MACE-MPA-0+D3(BJ) (machine-learned potential) run on RbCuTe [P4/nmm], (100) surface, 7.1 Å film finished: surface energy = 0.36 J/m2
PBEsol run on VMoO2 [P-3m1], (10-10) surface, 9.5 Å film (remark: doubtful: it includes the strain energy of another functional's geometry) finished: surface energy = -0.40 J/m2
PET-OMat-S (machine-learned potential) run on (110)-oriented Na2Te surface [Fm-3m], 7.8 Å thick film finished: surface energy = 0.26 J/m2
MACE-MPA-0 (machine-learned potential) run on Co2Cu [C2/m], (001) surface, 11.3 Å film finished: surface energy = 1.76 J/m2